DFT results

Formula & Symmetry & Functional & Result \\
\hline
CeNCl & R-3m & r2SCAN+rVV10 & average Ce Bader charge 2.10 e; average N Bader charge -1.43 e; average Cl Bader charge -0.67 e \\
Cu1 S4 Sb1 Sn1 & Imma, #74 & r2SCAN & average Cu Bader charge 0.62 e; average Sn Bader charge 1.58 e; average Sb Bader charge 1.29 e; average S Bader charge -0.87 e \\
BaPr2FeS5 & I4/mcm & r2SCAN & average Ba Bader charge 1.53 e; average Pr Bader charge 1.93 e; average Fe Bader charge 1.04 e; average S Bader charge -1.29 e \\
Na2 Sr2 Zn1 & I4/mmm, #139 & r2SCAN & average Na Bader charge 0.25 e; average Sr Bader charge 1.00 e; average Zn Bader charge -2.50 e \\
Al2 Ni5 Sc1 & I4/mmm, #139 & r2SCAN & average Sc Bader charge 1.54 e; average Ni Bader charge -1.09 e; average Al Bader charge 1.95 e \\
O6 Si2 Ti1 & Pbca, #61 & r2SCAN & average Ti Bader charge 2.36 e; average Si Bader charge 3.35 e; average O Bader charge -1.51 e \\
Cr1 Na2 Se3 & C2/m, #12 & r2SCAN & average Na Bader charge 0.84 e; average Cr Bader charge 1.28 e; average Se Bader charge -0.99 e \\
Ca1 Cu1 Sn1 & P-6m2, #187 & r2SCAN & average Ca Bader charge 1.38 e; average Cu Bader charge -0.51 e; average Sn Bader charge -0.87 e \\
Nb2 Ni1 Sn1 & P4/mmm, #123 & r2SCAN & average Nb Bader charge 0.57 e; average Ni Bader charge -0.68 e; average Sn Bader charge -0.45 e \\
P1 Sc2 Zn1 & Amm2, #38 & r2SCAN & average Sc Bader charge 1.49 e; average Zn Bader charge -1.16 e; average P Bader charge -1.82 e \\
Nb6 Ta3 Ti1 & P2_1/m, #11 & r2SCAN & average Ti Bader charge 0.87 e; average Ta Bader charge -0.17 e; average Nb Bader charge -0.06 e \\
Al1 Cl3 & C2/m, #12 & r2SCAN+rVV10 & average Al Bader charge 2.47 e; average Cl Bader charge -0.82 e \\
Ag2 Hf1 S3 & Cmce, #64 & r2SCAN & average Ag Bader charge 0.45 e; average Hf Bader charge 2.25 e; average S Bader charge -1.05 e \\
CrO2F2 & P21/c & r2SCAN+rVV10 & average Cr Bader charge 2.27 e; average O Bader charge -0.52 e; average F Bader charge -0.62 e \\
Al1 C2 Cr4 Si1 & P-6m2, #187 & r2SCAN & average Cr Bader charge 0.79 e; average Al Bader charge 0.32 e; average Si Bader charge -0.47 e; average C Bader charge -1.50 e \\
Ba2CoNbO6 & I4/mmm & r2SCAN+U & average Ba Bader charge 1.59 e; average Co Bader charge 1.74 e; average Nb Bader charge 2.79 e; average O Bader charge -1.29 e \\